Ir2RhLa6 in C2/c, monoclinic by r2SCAN meta-GGA → density 7.34 g cm⁻³, energy above the lowest-energy combination of other phases 29 meV per atom, E_coh 5.44 eV/atom, N(EF) 0.75 per eV per atom
PtNiTa in Pmmn, orthorhombic by r2SCAN meta-GGA → density 16.63 g cm⁻³, energy above the lowest-energy combination of other phases 67 meV per atom, E_coh 6.62 eV/atom, N(EF) 0.55 per eV per atom
Hf2CI2 in P21/m, monoclinic by r2SCAN+rVV10 → density 8.48 g cm⁻³, energy above the lowest-energy combination of other phases 84 meV per atom, E_coh 5.75 eV/atom, N(EF) 0.38 per eV per atom
Ti2AuAg3Tl4Te8 in P222, orthorhombic by r2SCAN+rVV10 → density 7.26 g cm⁻³, energy above the lowest-energy combination of other phases 20 meV per atom, E_coh 3.34 eV/atom
Ir2Ba3O9 in R-3m, rhombohedral by r2SCAN meta-GGA → density 7.98 g cm⁻³, energy above the lowest-energy combination of other phases 10 meV per atom, E_coh 5.18 eV/atom
Hf2O3S in Pcca by r2SCAN meta-GGA → density 9.92 g cm⁻³, E_coh 7.27 eV/atom
Hg2Ag3Sc in P21/m, monoclinic by r2SCAN meta-GGA → density 11.14 g cm⁻³, energy above the lowest-energy combination of other phases 21 meV per atom, E_coh 2.43 eV/atom, N(EF) 0.37 per eV per atom
MnNi31O32 in P2/m, monoclinic by r2SCAN+U → density 6.73 g cm⁻³, energy above the lowest-energy combination of other phases 2 meV per atom
CeLi2Cl6 in P42/mnm, tetragonal by r2SCAN meta-GGA → density 2.77 g cm⁻³, energy above the lowest-energy combination of other phases 4 meV per atom, E_coh 3.81 eV/atom
VO in C2/m, monoclinic by r2SCAN meta-GGA → density 5.41 g cm⁻³, energy above the lowest-energy combination of other phases 32 meV per atom, E_coh 5.99 eV/atom, N(EF) 0.39 per eV per atom [experiment: VO (Fm-3m): density = 5.758 g/cm³, cohesive energy = 1195 kJ/mol (heats of formation)]
AlCu4MnBa4 in P2/m, monoclinic by r2SCAN+rVV10 → density 4.73 g cm⁻³, energy above the lowest-energy combination of other phases 44 meV per atom, E_coh 3.33 eV/atom, N(EF) 0.74 per eV per atom
MoV3N5 in P63mc, hexagonal by r2SCAN meta-GGA → density 6.68 g cm⁻³, energy above the lowest-energy combination of other phases 68 meV per atom, E_coh 5.83 eV/atom, N(EF) 0.23 per eV per atom
Mn7Y7CeCaO24 in P1, triclinic by r2SCANh → density 5.66 g cm⁻³, energy above the lowest-energy combination of other phases 45 meV per atom
GeSeS in P21/c by r2SCAN+D4 → density 3.83 g cm⁻³, energy above the lowest-energy combination of other phases 16 meV per atom [experiment: GeSeS (β): density = 3.6 g/cm³ (phase obtained by shock compression)]
Ba2RuH6 in Fm-3m by r2SCAN+rVV10 → density 4.98 g cm⁻³, energy above the lowest-energy combination of other phases -185 meV per atom, E_coh 3.47 eV/atom
ZrScMgN3 in P3112, trigonal by r2SCAN meta-GGA → density 4.91 g cm⁻³, energy above the lowest-energy combination of other phases 2 meV per atom, E_coh 6.10 eV/atom